We ran ωB97X-D3(BJ) on gaseous tBuI (name: tert-butyl iodide) and found that its C-H bond length is 1.100 Å, its C-C bond length is 1.526 Å and its C-I bond length is 2.165 Å.

When an isolated slab with 5 metal-atom layers built from bulk P21/c ZrO2 in the (111) orientation (with 4 H2O taken up on each face per 49 Å² cell) is calculated with r2SCAN on r2SCAN+rVV10 geometries (remark: not checked against measurements), the energy relative to the bulk monoclinic (P21/c) phase and free H2O at 0 K is -59.6 meV per cation.

When the Si-terminated NiSi2(111) slab with H substituted at one Si site 3.0 Å below the surface (H sits at the side of the vacancy, whose formation is included) is calculated with BEEF-vdW on rescaled rev-vdW-DF2 geometries (remark: the same calculation in rev-vdW-DF2 missed its lab check on pure metals), the substitution energy (H taken from gaseous ½ H2, Si returned to solid Si) is 1.11 eV and the segregation energy (from the like site 4.6 Å deep, negative if this site is favored) is -0.06 eV.

We ran ωB97M-V//ωB97X-D3(BJ) on the gas-phase dissociation AlMe(dmae)⁺ → Al(dmae)⁺ + CH3 (dmae: 2-dimethylaminoethoxo) (remark: not checked against measurements) and found that its dissociation energy at 0 K is 3.82 eV.

When a C dangling bond back-bonded to three Si atoms near the interface of SiO2 on the polar faces of 4H-SiC (model 2) (0.9 Å into the 4H-SiC from interface 2, the C face, (000-1), of 4H-SiC against SiO2, Fermi level at the VBM of 4H-SiC, against H2 molecules) is calculated with HISS (remark: one site in one model; not checked against measurements), the formation energy from the H-passivated site (charge +1) is 2.49 eV, the formation energy from the H-passivated site (charge 0) is 2.28 eV and the formation energy from the H-passivated site (charge -1) is 4.48 eV.

When the gas-phase dissociation YCl3(OMe2)⁺ → YCl2(OMe2)⁺ + Cl is calculated with ωB97M-V//ωB97X-D3(BJ) (remark: not checked against measurements), the dissociation energy at 0 K is 1.24 eV.

We ran PBEsol on r2SCAN+rVV10 geometries on a polar o-phase (Pca21) Hf0.5Zr0.5O2 (001) film with 4 layers of metal ions and vacuum on both sides (polar axis c, Hf and Zr in alternate planes, with 2 H2O taken up on each face per 26 Å² cell, faces named by its polarization as cut) (remark: not checked against measurements) and found that its energy of the crystal that it was cut from relative to the bulk monoclinic (P21/c) phase is 55.8 meV per cation.

We ran r2SCAN+rVV10 on one Nb atom on substrate-free graphene with a hexagonal six-atom vacancy whose 6 undercoordinated edge atoms are exchanged for O (where it lands) and found that its Bader charge of Nb is 0.91 e and its shortest Nb-O distance is 2.27 Å.

When O2(ad) → 2 O(ad) on Rh(111) (EtCp precoverage: 1.9 nm⁻²) (1.57 nm² cell) is calculated with optB88-vdW//rev-vdW-DF2 (remark: the same calculation in rev-vdW-DF2 missed its lab check on clean surfaces' barriers), the activation barrier from the adsorbed reactant is 0.05 eV and the reverse activation barrier from the separately adsorbed products is 2.39 eV.

We ran rev-vdW-DF2 on SiHN(CH3)2/ScSi(010) (Sc/Si-terminated, axis convention c < a < b) (remark: the program warned about an electronic state) and found that its shortest bond from adsorbate N to surface Sc is 2.34 Å, its shortest bond from adsorbate Si to surface Si is 2.35 Å, its shortest bond from adsorbate Si to surface Sc is 2.91 Å, its shortest bond from adsorbate H to surface Sc is 2.03 Å, its longest C-N bond length within the adsorbate is 1.48 Å and its N-Si bond length within the adsorbate is 1.92 Å.

We ran detailed balance with unit sticking on r2SCAN+rVV10//rev-vdW-DF2 on PH3 adsorbed on Co/Si-terminated CoSi(100) (remark: the same calculation in rev-vdW-DF2 missed its lab check on binding energies; the slab's lower magnetic state isn't used) and found that its log10 of the desorption rate constant in s⁻¹ (200 °C) is -2.7, its log10 of the desorption rate constant in s⁻¹ (300 °C) is 0.5 and its log10 of the desorption rate constant in s⁻¹ (400 °C) is 2.7.

We ran RPBE//rev-vdW-DF2 on CH2OH* dissociation to HCHO* + H* over the Ru/Si-terminated CsCl-type RuSi(110) slab and found that its activation barrier from the adsorbed reactant is 0.69 eV.

When SiClI3(ads) → SiClI2(ads) + I(ads) on hexagonal MoSi2(10-11) (Si termination) is calculated with RPBE//rev-vdW-DF2 (remark: not checked against measurements; the surface itself rearranges), the reaction energy (each species adsorbed separately) is -0.80 eV.

We ran r2SCAN ΔSCF on an O atom (neighbours Ga at 1.80 Å (which has 4 O), Zn at 1.86 Å (4 O), Zn at 1.94 Å (4 O); 2.52 Å from the defect) at an O vacancy (charge +2; the missing O was bonded to 1 In, 1 Ga and 1 Zn; nearest metals In at 1.7 Å, Zn at 2.1 Å, Zn at 3.0 Å, Ga at 3.1 Å and Ga at 3.4 Å) in non-crystalline InGaZnO4 (remark: not checked against measurements; a learned potential made the glass; includes a lasting rearrangement of the glass; without the cell's charged background, about 0.2 eV higher per unit of positive charge) and found that its core-level O 1s binding-energy shift (relative to its element's mean in the defect-free film) is -0.04 eV.

When the reaction CrCl3(g) + e⁻ → CrCl2⁻(g) + Cl(g) is calculated with ωB97M-V//ωB97X-D3(BJ) (remark: not checked against measurements), the thermochemical threshold energy at 0 K is 0.29 eV.

We ran r2SCAN+rVV10 on the reaction Si-N + HF → Si-F + H-N of one molecule with one Si-N bond in amorphous Si3N4 (at one 1.66 Å bond picked for a low transition state, with the attacked Si bonded to 4 N, and the leaving N to 3 Si at angles of 113° and 121° to the bond, in the product) (remark: a learned potential made the glass; the attacked bond doesn't fully break) and found that its Bader charge of the attacked Si is 3.10 e, its Bader charge of the leaving N is -2.08 e, its Bader charge of the molecule's F is -0.87 e and its Bader charge of the transferred H is 0.48 e.

We ran ωB97M-V//ωB97X-D3(BJ) on the gas-phase dissociation SbH2(OMe)⁺ → SbH2 + OCH3⁺ (rearranged) (remark: not checked against measurements) and found that its dissociation energy at 0 K is 0.81 eV.

When BaMg4Ge3 [P4/mmm] (r2SCAN structure) is calculated with r2SCAN + Boltzmann transport with a constant relaxation time (remark: this method missed its lab check on Hall coefficients for a constant mean free path; its Fermi surface is small, so slight doping could change this greatly; the mean Hall coefficient's sign depends on the scattering that is assumed), the ordinary weak-field Hall coefficient at 295 K (negative if electron-like) (field along a) is -54.7 ×10⁻¹⁰ m³/C, the ordinary weak-field Hall coefficient at 295 K (negative if electron-like) (field along c) is -86.5 ×10⁻¹⁰ m³/C and the ordinary weak-field Hall coefficient at 295 K (negative if electron-like) (averaged over directions) is -65.3 ×10⁻¹⁰ m³/C.

When MoO2Cl2 adsorbed on a full inhibitor layer of butanethiol (bound by BuSH → C4H9S* + H*; 5.1 per nm²) on bare C54-TiSi2(001) (1.57 nm² cell) is calculated with optB88-vdW//r2SCAN+rVV10 (remark: not checked against measurements; the slab has a lower form), the molecular adsorption energy (negative if bound) is -0.77 eV.

When Pd2Ga [Pnma] (r2SCAN structure, axes b < a < c) is calculated with LAK + Boltzmann transport with a constant mean free path (remark: not checked against measurements), the transverse orbital magnetoresistance Δρ/ρ (averaged over three axes, with field times mean free path at 100 T nm) is 2.0 %, the transverse orbital magnetoresistance Δρ/ρ (averaged over three axes, with field times mean free path at 1000 T nm) is 49 %, the longitudinal orbital magnetoresistance Δρ/ρ (averaged over three axes, with field times mean free path at 100 T nm) is 1.2 % and the longitudinal orbital magnetoresistance Δρ/ρ (averaged over three axes, with field times mean free path at 1000 T nm) is 22 %.

When an O atom (neighbours Ga at 2.01 Å (which has 5 O), In at 2.09 Å (3 O), In at 2.23 Å (6 O), In at 2.49 Å (6 O); 3.33 Å from the defect) at an O vacancy holding one H (charge 0; as H on metal; the missing O was bonded to 2 In and 1 Ga; nearest metals Ga at 1.6 Å, In at 1.8 Å, In at 3.2 Å, Ga at 3.2 Å and Zn at 3.5 Å) in amorphous InGaZnO_x (In/Ga/Zn molar ratio 2/1/2) is calculated with HSE06 on r2SCAN geometries (remark: a learned potential made the glass; this form is never the stable one in HSE06), the net s spin on the atom (in its PAW sphere) is 0.004 electrons and the net p spin on the atom (in its PAW sphere) is 0.047 electrons.

We ran DFT-LDA on sphalerite-structure AlN:(Mg,Ti) with 16.7 at.% Mg and 16.7 at.% Ti relative to all cations (stress-free, one quasi-random Al32Mg8Ti8N48 cell) (remark: not checked against measurements) and found that its energy relative to the wurtzite phase is 45.1 meV per formula unit.

We ran BEEF-vdW on rev-vdW-DF2 geometries on an ordered monolayer of the sulfonic acid C8H18O3S (R-SO3H → RSO3* + ½ H2, R = octyl) on bare Mo(110) (3.58 molecules per nm², 1 per cell) (remark: this kind of calculation missed its lab check; such changes were mostly too negative) and found that its change in work function on coating is -2.56 eV.

We ran rev-vdW-DF2//r2SCAN+rVV10 on the reaction [C4H10O3Si]H* + RuO4 → [C4H10O3Si]RuO3(OH)* at a full inhibitor layer of butyltrihydroxysilane (bound by Si(nBu)(OH)3 → SiC4H11O3* + H*; 2.8 per nm²), less one molecule per cell, on methylated amorphous SiO2 (a model of SiOCH), with 2.8 Si-CH3 and 1.4 OH per nm² (1.45 nm² cell) (remark: not checked against measurements; one patch of a glass that a learned potential made; the slab may have a lower form) and found that its reaction energy (from the separated reactants to the adsorbed products) is 0.39 eV.